Calculated properties

The recoil ejection of Ti(OH) from the surface of hydroxylated anatase TiO2(001), with 4.7 terminal OH per nm² (kick along the outward normal to the group Ti(OH) as a whole, which has 4 Ti-O bonds to the surface and whose Ti lies 2.25 Å below the highest atom, 1.28 nm² cell at 0 K) was studied in r2SCAN molecular dynamics (remark: not checked against measurements), where its outward kinetic energy left to the TiO(OH) once it has escaped (estimated after a recoil of 16.73 eV) equals 0.84 eV and its outward kinetic energy left to the TiO(OH) once it has escaped (estimated after a recoil of 24.38 eV) equals 8.95 eV.